Formula; Symmetry; Case; Method; Remark; Result
diamond cubic Si; Fd-3m; As on Si's site; a hydrogen-like model (on r2SCAN's band mass); a hydrogen-like estimate; "HSE06 depth of the defect's deepest level from the nearer band edge 0.03 eV; As donor level below the conduction band minimum (HSE06) 0.03 eV"
PbBi2Se4 (lead bismuth selenide); R-3m; Br(Se); a hydrogen-like model (on r2SCAN+rVV10's band mass); a hydrogen-like estimate; "HSE06 depth of the defect's deepest level from the nearer band edge 0.00 eV; Br donor level below the conduction band minimum (HSE06) 0.00 eV"
SbAsSe3; Pnma; Sb(i); the study of a defect in HSE06 (with r2SCAN+rVV10's lattice and size correction); -; HSE06 depth of the defect's deepest level from the nearer band edge 0.25 eV
Sr6Nb2O11 (strontium niobium oxide); P1; La(Sr); the study of a defect in HSE06 (with r2SCAN's lattice and size correction); -; "HSE06 depth of the defect's deepest level from the nearer band edge 0.77 eV; HSE06 donor transition level of the dopant below the conduction-band minimum 0.77 eV"
Cd2SnSiAs4; I-4; Ta(Si); the study of a defect in HSE06 (with r2SCAN+rVV10's lattice and size correction); -; "HSE06 depth of the defect's deepest level from the nearer band edge 0.09 eV; Ta donor level below the conduction band minimum (HSE06) 0.09 eV"
Mg2CdZnSe4 (magnesium cadmium zinc selenide); I-42m; Br(Se); a hydrogen-like model (on r2SCAN+rVV10's band mass); a hydrogen-like estimate; "HSE06 depth of the defect's deepest level from the nearer band edge 0.04 eV; HSE06 donor transition level of the dopant below the conduction-band minimum 0.04 eV"
Be2Ge2As3P; C2; As(Be); the study of a defect in HSE06 (with r2SCAN's lattice and size correction); -; HSE06 depth of the defect's deepest level from the nearer band edge 0.39 eV
BaSr3Ti4O12 (barium strontium titanium oxide); I4mm; Zr(Sr); the study of a defect in HSE06 (with r2SCAN's lattice and size correction); -; HSE06 depth of the defect's deepest level from the nearer band edge 0.30 eV